Calculated properties

Formula	Symmetry	Case	experiment	Theory	Remark	Result
gas-phase dissociative electron attachment e⁻ + BCl2(dmp) → BCl2⁻ + dmp	-	dmp: 3-dimethylaminopropyl	-	PBE0-D3(BJ)//ωB97X-D3(BJ)	not checked against measurements	thermochemical threshold at 0 K 4.08 eV
O-covered Mo(110) (0.50 ML, threefold sites, 2×1)	-	N atom (bonded to 2 C and Si) of intact adsorbed SiH3(NiPr2), adsorbate coverage of 0.89 per nm²	-	r²SCAN on r²SCAN+rVV10 geometries	at best metastable, as a reacted form is lower; the hole is probably overscreened in this small cell	Bader charge on N in the core-hole state, including the charge of the hole -1.34 e; adsorbate Bader electron gain in the core-hole state (overstates charge transfer) 0.36
H-terminated Si(001)-(2×1) with nonrebonded SB steps	-	reaction BCl3(g) + H* → BCl2* + HCl(g) (exchange with a surface group; the two bonds swap partners) at a surface Si atom at a step's edge, surface cell area 4.73 nm²	-	transition-state theory on r²SCAN+rVV10	not checked against measurements	log10(rate/s⁻¹) per free site from the gas at 1 Torr, 400 °C -10.8; log10(rate/s⁻¹) per free site from the gas at 1 Torr, 600 °C -7.8; log10(rate/s⁻¹) per free site from the gas at 1 Torr, 800 °C -5.9; log10(rate/s⁻¹) per free site from the gas at 1 Torr, 1000 °C -4.5; log10 of the surface reaction rate constant in s⁻¹, starting from the adsorbed state, at 400 °C -2.2; log10 of the surface reaction rate constant in s⁻¹, starting from the adsorbed state, at 600 °C 1.0
wurtzite GaN	P63mc	vacancy of Ga, net spin 2 μB at charge -1 and 1 μB at charge -2	-	HSE06	such energies were too low in their lab check	vertical transition energy for radiative electron capture, initial charge state -1 0.81 eV; vertical photoionisation energy for electron release from charge state -2 1.91 eV; vertical emission energy for radiative hole capture at charge state -2 1.31 eV; vertical photoionization energy for hole emission from charge state -1 2.40 eV
amorphous Al$_{2}$O$_{3}$ with 7.2×10¹⁴ OH/cm²	-	reaction [C5H7O2]* + Mo(MeCp)(CO)2(NO) → [C5H7O2]Mo(MeCp)(CO)(NO)* + CO (Mo(MeCp)(CO)2(NO) = dicarbonyl(methylcyclopentadienyl)(nitrosyl)molybdenum) at a full inhibitor layer of acetylacetone (enol) (bound by Hacac + OH* → C5H7O2* + H2O; 3.6 per nm²), 10 Pa gas pressure, 1.11 nm² cell	-	transition-state theory on HSE06-D3(BJ)//r²SCAN+rVV10	not checked against measurements; an unconfirmed saddle; one patch of a glass that a learned potential made; the slab has a lower form; with estimated vibrations	Arrhenius activation energy of the surface reaction starting from the adsorbed state at 250 °C 1.86 eV; decadic logarithm of the rate coefficient in s⁻¹ for reaction out of the adsorbed state at 250 °C -6.5; log10 k$_{r}$ (reverse reaction, k$_{r}$ in s⁻¹) at 250 °C 6.8; log10 of the probability of reaction per gas-surface collision at 250 °C -19.2
wurtzite AlN with Lu on 8.33% of the cation sites	-	(0001) film at +2% biaxial strain, one quasi-random Al44Lu4N48 cell, uniform polarization reversal through the layered hexagonal structure	-	HSE06 on r²SCAN+rVV10 geometries	not checked against measurements	transition-state energy for polarization switching, relative to the initial polar state 263.3 meV per formula unit
amorphous In-Ga-Zn oxide (In:Ga:Zn = 4:1:1)	-	In atom (bonded to 5 O; 2.79 Å from the defect) at interstitial H (charge -1; as H on metal; nearest metals Zn at 1.8 Å, In at 1.8 Å, In at 2.8 Å, Ga at 2.9 Å and In at 3.0 Å)	-	HSE06 on r²SCAN geometries	such values missed their lab check, which had only other elements; a learned potential made the glass; usually not the lowest form at this charge; the sign means little, as η is near 1	C_Q (e²qQ/h) of ¹¹⁵In -75 MHz
a-InGaZnO$_{4}$ (cooling rate 3 K/ps)	-	Zn atom (bonded to 4 O; 3.06 Å from the defect) at interstitial H (charge -1; as a hydroxyl; nearest metals Ga at 2.4 Å, Zn at 2.6 Å, Ga at 2.6 Å, In at 2.7 Å and In at 2.9 Å)	-	r²SCAN	not checked against measurements; a learned potential made the glass; metals trap two of the electrons, and in HSE06 such forms are almost never as stable as charge +1; includes a lasting rearrangement of the glass; without the cell's charged background, about 0.2 eV higher per unit of positive charge; with the core hole its sign may differ	initial-state contribution to the Zn 1s binding energy shift from the average over Zn atoms in the defect-free film -0.33 eV; initial-state Zn 1s core-level binding energy shift relative to the same atom in the defect-free structure -0.21 eV
HNMe2 adsorbed on hydroxylated rutile SnO2(110), with 4.7 terminal OH and 4.7 bridging OH per nm²	-	coverage 0.78 per nm², intact	-	r²SCAN+rVV10	-	substrate deformation energy E$_{def}$,sub 0.21 eV; energy cost of distorting the adsorbate from its free geometry to its adsorbed geometry 0.01 eV; interaction energy (E$_{int}$) of the distorted fragments, adsorbate and surface -0.93 eV; ΔE$_{c}$,nl on adsorption (nonlocal dispersion term) -0.21 eV
O in place of one Si atom in the top plane of the Si-terminated tetragonal MoSi2(112) surface	-	O relaxes off the site	-	rev-vdW-DF2	this method missed its lab check on pure metals	energy to replace one silicon atom with oxygen, using gaseous H$_{2}$O minus H$_{2}$ as the source and solid silicon as the sink 0.08 eV; E$_{seg}$ (vs. equivalent site 4.4 Å deep, negative when this site is preferred) -3.32 eV
V–Fe pair (neutral atoms, isolated)	-	lowest-lying state found, measured from the free-atom dissociation limit	-	scalar-relativistic r²SCAN	not checked against measurements	two-body interaction energy at 0.2 Å separation 11050.8 eV; two-body interaction energy at 0.25 Å separation 6736.4 eV; two-body interaction energy at 0.3 Å separation 4307.3 eV; two-body interaction energy at 0.35 Å separation 2896.0 eV; two-body interaction energy at 0.4 Å separation 2042.0 eV; two-body interaction energy at 0.45 Å separation 1487.6 eV
Zr–Hg pair (neutral atoms, isolated)	-	different orbitals for different spins, lowest state found	-	scalar-relativistic MP2	unlike r2SCAN's	difference between the numbers of majority- and minority-spin electrons at 1 Å 2; difference between the numbers of majority- and minority-spin electrons at 2.8 Å 2
bare (110) face of tungsten	-	reaction HfCp(NMe2)3 → C11H22HfN3* + H* (by C-H scission; HfCp(NMe2)3 = (cyclopentadienyl)tris(dimethylamido)hafnium) at a full inhibitor layer of ethanol (bound by EtOH → C2H5O* + ½ H2; 6.7 per nm²), less one molecule per cell,, 10 Pa gas pressure, 1.48 nm² cell	-	transition-state theory on r²SCAN+rVV10	not checked against measurements; a product has no bond to the surface, and might desorb; assumes that the H is carried off; the inhibitors move aside, over an unknown barrier; the reference layer relaxed to a lower form; with estimated vibrations	log10 of the net rate per site in s⁻¹ at 150 °C, ignoring competing reactions -22.7; log10 of the net rate per site in s⁻¹ at 250 °C, ignoring competing reactions -19.8; log10 of the net rate per site in s⁻¹ at 350 °C, ignoring competing reactions -17.7
[Ru(NH$_{3}$)$_{3}$(H$_{2}$O)$_{3}$]³⁺(aq)	-	oct., spin mult. 2	-	B3LYP-D4/C-PCM with no outer waters	-	O-H bond distance (most positive H) 0.974 Å; ZPVE 515.1 kJ mol⁻¹; coordination number of Ru 6
α-cristobalite SiO$_{2}$(101) terminated by 4.9 non-geminal single silanol groups per nm²	-	reaction O-Hf(C5H5)(NMe2)(OH)* + H2O → O-Hf(C5H5)(OH)2* + HNMe2 (co-reactant's ligand exchange; following O-H* + HfCp(NMe2)3 → O-Hf(C5H5)(NMe2)2* + HNMe2 and then O-Hf(C5H5)(NMe2)2* + H2O → O-Hf(C5H5)(NMe2)(OH)* + HNMe2; the grafted Hf is bonded to one O of the surface), surface cell area 1.63 nm²	-	r²SCAN+rVV10	-	Hf–O distance for the bond formed in the reaction, in the product 1.98 Å; H–O distance for the bond formed in the reaction, in the product 0.98 Å
monoclinic Ga$_{2}$O$_{3}$	-	complex of a C-for-O substitution and a vacancy on the O sublattice, charge +1, spin 1/2, on the O site with 3 Ga at a mean 1.91 Å and the O site with 4 Ga at a mean 2.01 Å, about Cs symmetry, nucleus: O with 4 Ga at 1.87 to 2.18 Å, 2.83 Å from the atom with the most spin, mean of 2 alike	-	r²SCAN on HSE06 geometries	this charge is never the stable one; in a test radical the isotropic part was over 25% off the all-electron value	isotropic part of the ¹⁷O hyperfine tensor -8.18 MHz; ¹⁷O dipolar hyperfine coupling T (A∥ = a$_{iso}$ + 2T) -3.14 MHz
Ge	-	Os substitutional, total spin moment of 0 μB in the 0 charge state and 1 μB in the -1 charge state	-	r²SCAN	one charge would lose its carrier to a band; depends on the cell's size; such barriers missed their lab check, and real ones can be far lower	classical barrier for electron capture at charge state 0 (configuration-coordinate diagram) 0.18 eV; Marcus activation energy for electron capture by the defect in charge state 0 0.22 eV
decomposition of surface-bound CH$_{3}$CH$_{2}$OH to surface-bound CH$_{3}$CH$_{2}$O and hydrogen adatom on Ru(0001)	-	-	-	rev-vdW-DF2	not checked against measurements	ΔE$_{r}$ (each adsorbed species calculated separately) -0.75 eV
gaseous IrBr⁻	-	quartet, anion of: iridium monobromide	-	ωB97M-V//ωB97X-D3(BJ)	a ground state's spin is unsure	change in electronic energy from quartet to doublet 0.09 eV
tBuOH adsorbed on Ir(111), with a quarter layer of O in fcc hollows (2×2)	-	associative (non-dissociative) adsorption at 0.98 nm⁻²	-	vdW-DF2	not checked against measurements	adsorbate binding energy E$_{b}$ (more negative = stronger binding) -0.76 eV
B2 ScZn	Pm-3m	-	a = 3.35 Å (CsCl type, 298 K)	r²SCAN	-	cell length a 3.331 Å
bare CoSi2(111), ending in a Si-Co-Si trilayer	-	C atom (bonded to 2 H and 2 C) of intact adsorbed CpH, coverage 0.91 per nm²	-	PBEsol ΔSCF on r²SCAN+rVV10 geometries	not checked against measurements	core-level C 1s binding-energy shift (relative to C bonded to 2 H and 2 C in gaseous CpH, after adding the adsorbate-free surface's work function) -1.40 eV
clean TiN(100)	-	reaction Mo(cht)(CO)3 → C10H7MoO3* + H* (by C-H scission, on the surface's metal atoms; Mo(cht)(CO)3 = tricarbonyl(cycloheptatriene)molybdenum) at a full inhibitor layer of butanal (bound by butanal → C4H7O* + ½ H2; 5.6 per nm²), 1.78 nm² surface unit cell	-	r²SCAN+rVV10	-	d(C–H) of the reacting pair at the TS 1.89 Å; d(H–Ti) of the reacting pair at the TS 1.92 Å; d(C–Ti) of the reacting pair at the TS 4.16 Å
amorphous AlOF	-	ligand transfer F* + AlCl(CH3)2 → CH3* + AlFCl(CH3), which hands CH3 to a top Al atom (originally bonded to 4 F and 2 O), surface unit cell of 1.39 nm²	-	HSE06-D3(BJ)//r²SCAN+rVV10	not checked against measurements; one site of one small amorphous model; other bonds change too; the starting site has a lower form	E$_{ads}$ before reaction (negative = bound) -1.78 eV
reaction Ni(CO)$_{2}$(PF$_{3}$)⁺(g) → Ni(CO)$_{2}$(g) + PF$_{3}$⁺(g)	-	-	-	ωB97M-V//ωB97X-D3(BJ)	not checked against measurements; the double hybrid and the other functionals disagree	dissociation energy at 0 K 5.00 eV
Sc_Ga–Sc_Ga complex at the 180° (21$\bar{3}$0) DW in wurtzite-phase GaN	-	an IDB* broken by a kink at every 2.5 cells, which steps forward by shifting these kinks along, carrying one defect of charge 0 on every 87 Å² of wall, placed at (0.333, 0.667, 0) and (-0.667, -0.333, 0) in the cell of the non-polar parent	-	LDA on r²SCAN+rVV10 geometries	not checked against measurements	E$_{b}$ to the domain wall (positive if attractive) 0.136 eV; absolute difference in defect energy between the two domains 0.000 eV
a free-standing (101) film of 4 cation layers cut from polar orthorhombic (Pca21) HfO2	-	polar axis c, bare	-	HSE06 on r²SCAN+rVV10 geometries	not checked against measurements; the k-mesh can miss a band edge	ionization potential of the positively poled surface 5.90 eV; ionization potential (IP) of the negative polar face 7.10 eV; χ (P⁺ surface) 1.72 eV; electron affinity χ of the negatively poled surface 2.92 eV; theoretical band gap E$_{g}$ (counting any surface states) 4.18 eV
chain-C6 adsorbed on Al-terminated θ-CuAl2(001)	-	chain-C6: a chain of bare carbon atoms	-	r²SCAN+rVV10//rev-vdW-DF2	the same calculation in rev-vdW-DF2 missed its lab check	reaction energy of formation from gaseous CH$_{4}$ and gaseous H$_{2}$ 11.75 eV
bare Pt(111)	-	C atom (in CO; bonded to O, and to 3 Pt of the surface) of the adsorbed product of the step Mo(CO)6 → Mo(CO)5* + CO*, coverage 0.94 per nm²	-	r²SCAN ΔSCF on r²SCAN+rVV10 geometries	its lab check passed, but had no case like this; the program warned about the relaxation's electronic state; the product may have lower forms	carbon 1s electron binding energy below the Fermi level after calibration against a single experimental peak 285.72 eV
4H-SiC(0001), with one OH on each top Si atom	-	reaction O-H* + HfCl4 → O-HfCl3* + HCl (first ligand exchange), surface cell area 0.98 nm²	-	r²SCAN+rVV10	on the hexagonally stacked one of this polytype's two terraces	transition-state interatomic distance of the H–Cl bond made in the reaction 1.67 Å; transition-state interatomic distance of the Hf–O bond made in the reaction 2.15 Å; d(O–H) at the TS (bond cleaved) 1.11 Å; d(Hf–Cl) at the TS (bond cleaved) 3.18 Å; lower limit of the transition-state imaginary frequency 52 1/cm
amorphous In-Ga-Zn-O (In:Ga:Zn = 5:1:3)	-	O atom (bonded to 2 In and 1 Ga; 2.92 Å from the defect) at an O vacancy holding two H (charge 0; as two H on metals; the missing O was bonded to 3 In and 1 Zn; nearest metals In at 1.9 Å, In at 2.5 Å, In at 2.5 Å, Zn at 2.6 Å and In at 3.6 Å)	-	r²SCAN	such values missed their lab check; a learned potential made the glass	C_Q(¹⁷O) 4.69 MHz; asymmetry η$_{Q}$ of the quadrupole coupling tensor 0.36
single In adatom on a free-standing pristine 1T-TiS$_{2}$ monolayer	-	-	-	HSE06+rVV10 on r²SCAN+rVV10 geometries	not checked against measurements; assumes that the spin changes freely	activation energy for penetration of the sheet from the site where it lands 4.13 eV